Formula  Symmetry  Method  Remark  Energy relative to the composition-weighted average of BaCu2O3 and CdCu2O3 in their Cmmm forms [meV per atom]
barium cadmium copper oxide (BaCdCu4O6)  #12  MACE-MPA-0 (machine-learned potential)  doubtful: the cell and its end members may not have kept one structure  44.88